the surface reaction SiCl₂N(C(CH₃)(NCH₃))(CH₃)(ads) → Me-amd(ads) + SiCl₂(ads) on NiSi₂(111) (Si termination) (Me-amd: N,N'-dimethylacetamidinate) was studied in RPBE//rev-vdW-DF2, where its forward barrier Ea,fwd, referenced to the adsorbed reactant equals 0.95 eV.
Within PBE0-D3(BJ)//ωB97X-D3(BJ), gaseous COCl2 (name: carbonyl chloride) is found to have an IP_vert of 11.58 eV and an IP_ad of 11.24 eV.
Within PBE0-D3(BJ), the gas-phase reaction AlEt3(SMe2) → AlEt3 + Me2S is found to have an Al-S internuclear distance to the outgoing ligand in the undissociated reactant of 2.510 Å, a sum of Wiberg-Mayer bond orders to the leaving ligand of 0.46, a relaxed stretching force constant of the bond being broken of 54 N/m, a net charge on the dissociating ligand in the undissociated reactant from Bader analysis of 0.03 e and an electronic bond dissociation energy without fragment relaxation of 105 kJ/mol.
Within DFT (LDA), the layered Ruddlesden-Popper perovskite Ba₃Ti₂O₇ ((001) film at 0% biaxial strain, space group Fmm2, the ideal Ruddlesden-Popper cell's axes a ≤ b) (remark: not checked against measurements; functionals disagree on how polar it is; the cell is polar, so this may be a frozen ferroelectric's response) is found to have an ionic dipole moment per unit volume from formal charges of 6.1 μC/cm2.
Si-O bond breaking by HF in the water-solvated Si(CH₃)₃-OH cluster model of a low-permittivity organosilicate (3 extra explicit H2O, [etchant] = 1 M, direct route, no adduct) was studied in ωB97M-V/SMD//B3LYP-D4 (remark: this method missed its lab check), where its electronic part (gas phase) of the Gibbs activation barrier at 25 °C equals 231.4 kJ/mol, its ΔΔG‡_solv (continuum model, 25 °C) equals -174.8 kJ/mol, its ΔZPE‡ at 25 °C equals 0.5 kJ/mol, its finite-temperature enthalpy correction to the Gibbs free energy barrier (without ZPVE) at 25 °C equals 5.8 kJ/mol and its −TΔS‡ at 25 °C equals 34.6 kJ/mol.
AlBr₂ on Al/Sc-terminated Al₃Sc(111) was studied in rev-vdW-DF2, where its q_ads (Bader) equals -0.59 e, its work function change upon adsorption at one adsorbate per 1.16 nm² equals 0.45 eV and its highest unscaled harmonic adsorbate frequency ω_max equals 424 cm^-1.
Within r2SCAN+rVV10 with HSE06 band edges, the Ga_In defect in In₃AlAs₄ [P-43m, #215] (chemically ordered alloy) is found to have a sole stable charge state of 0.00 e.
Within DFT-r2SCAN, the (Hᵢ–Ge_Al) defect complex in sapphire (aluminum oxide) (charge -1, C3 symmetry, local vibrational mode: the highest of 2, mainly a stretch of Ge-H) is found to have a proportion of the vibrational mode's kinetic energy localised on the hydrogen of the defect of 0.99 and a tilt of the defect H atom's oscillation direction away from the c-axis of 0 degrees.